At the MACE-MPA-0 (machine-learned potential) level, rock-salt GeC shows a bulk modulus of 169 GPa.